According to r2SCAN+rVV10, Nb2Te3 (P63/mmc) has a volumetric mass density of 7.57 g/cm3, a cohesive energy of the solid of 4.65 eV/atom and a total density of states (TDOS) at E_F of 0.491 per eV per atom.
According to r2SCAN+rVV10, 1T-vanadium diselenide (P-3m1) has a volumetric mass density of 5.63 g/cm3, a ΔE vs. competing phases of 11 meV atom⁻¹, a cohesive energy of the solid of 4.29 eV/atom and a total density of states (TDOS) at E_F of 0.45 per eV per atom.
Experimentally, InF3 (R-3c) has a cohesive energy of 4.31 eV per atom (heats of formation). Experimentally, InF3 (hexagonal, R-3c) has a density of 4.39 g/cm³ (298 K). At the r²SCAN level, indium fluoride (InF3) (P6322) (NSP calculation) shows a volumetric mass density of 5.02 g/cm3 and a cohesive energy of the solid of 4.06 eV/atom.
At the r2SCAN+rVV10 level, Mg3NiSb (P63/m) shows a volumetric mass density of 4.03 g/cm3, a ΔE vs. competing phases of 115 meV atom⁻¹, a cohesive energy of the solid of 2.82 eV/atom and a total density of states (TDOS) at E_F of 0.38 per eV per atom.
At the r²SCAN level, Ba2SrFeN3 (P-3) shows a volumetric mass density of 5.09 g/cm3, a ΔE vs. competing phases of 9 meV atom⁻¹ and a cohesive energy of the solid of 4.31 eV/atom.
At the r²SCAN level, MgHfVN3 (C2/m) shows a volumetric mass density of 7.91 g/cm3, a ΔE vs. competing phases of 66 meV atom⁻¹, a cohesive energy of the solid of 6.02 eV/atom and a total density of states (TDOS) at E_F of 0.07 per eV per atom.
According to r2SCAN+rVV10, FeBSe3 (P-1) has a volumetric mass density of 4.00 g/cm3, a ΔE vs. competing phases of 81 meV atom⁻¹ and a cohesive energy of the solid of 4.09 eV/atom.
In experiments on GeTe (R3m), the density is 6.2 g/cm³ and the cohesive energy is 589 kJ/mol (heats of formation). At the r2SCAN+rVV10 level, germanium telluride (GeTe) (Cmcm) shows a volumetric mass density of 5.39 g/cm3, a ΔE vs. competing phases of 57 meV atom⁻¹, a cohesive energy of the solid of 3.29 eV/atom and a total density of states (TDOS) at E_F of 0.18 per eV per atom.